| compound | system | method | largest long-lived d-shell local moment in the paramagnetic state [μB] | largest instantaneous d-shell moment m_inst [μB] | quasiparticle mass enhancement 1/Z |
|---|---|---|---|---|---|
| AlCo2Ir | thin (110)-oriented layer, with a thickness of about 7 Å | PBEsol+DMFT | 0.488 | 1.500 | 1.515 |